Calculated properties

crystal & symmetry & method & mean distance d$_{avg}$ of the 6 nearest atoms from the Ca site [Å] \\
\hline
monoclinic TiLa$_{2}$CaO$_{6}$ & C2/m & HSE06 & 2.282 \\
monoclinic Ca$_{2}$C$_{3}$ & C2/m & r²SCAN & 2.632 \\